DFT results

Within optB88-vdW, YCuSnSeS2 (Cc) (remark: doubtful: it includes the strain energy of another functional's geometry) is found to have an enthalpy of formation of -1.17 eV per atom.

Mg1 Sb2 Sr2 (Cmc21, no. 36) was studied in TASK, where its average electron effective mass equals 0.33 m_0.